DFT results

Compound; Symmetry; System; Theory; Remark; Result; expt.
VSn2TaTe7Se; Pm, #6; at 4 GPa; r2SCAN+D3(BJ); -; "reflectance at 589 nm 46.97 %; refractive index at 589 nm 2.988; extinction coefficient at 589 nm 2.576; refractive index at 193 nm 1.504; extinction coefficient at 193 nm 2.194"; -
InSb; Cmcm; -; r2SCAN+D4; -; "reflectance at 589 nm 68.29 %; refractive index at 589 nm 3.618; extinction coefficient at 589 nm 4.931; refractive index at 193 nm 0.776; extinction coefficient at 193 nm 2.121"; InSb (F-43m): refractive index = 4 (at 8000 nm)
ZrS5; Cmcm, #63; -; rev-vdW-DF2; doubtful; "reflectance at 589 nm 37.62 %; extinction coefficient at 589 nm 1.597"; -
Pd2In3; P-3m1, #164; -1.2% equibiaxial strain in (0001); r²SCAN; -; "reflectance at 589 nm 58.26 %; refractive index at 589 nm 2.738; extinction coefficient at 589 nm 3.502; refractive index at 193 nm 1.189; extinction coefficient at 193 nm 1.825"; -